We ran HSE06 on r²SCAN geometries on an O atom (bonded to 1 In and 2 Zn; 3.10 Å from the defect) at interstitial H (charge +1; as a hydroxyl; nearest metals In at 2.6 Å, In at 2.7 Å, Zn at 3.0 Å, Zn at 3.6 Å and Zn at 3.8 Å) in low-density amorphous structure of InGaZnO4 at 4.75 grams per cubic centimetre (remark: such values missed their lab check; a learned potential made the glass) and found that its electric quadrupole coupling constant C_Q of the O-17 nucleus is 4.70 MHz.